Crystal, Symmetry, System, Functional, Remark, Mo 3d BE shift vs. pristine crystal [eV]
molybdenite (molybdenum(IV) sulfide), "P63/mmc, No. 194", "H in an interstitial position (H_i), 2H polytype, at the measured lattice, charge -1, atom: Mo with 6 S at 2.36 to 2.74 Å, 4.2 Å from the defect", PBEsol ΔSCF on r2SCAN geometries, "such values missed their lab check, which had only other elements", -1.02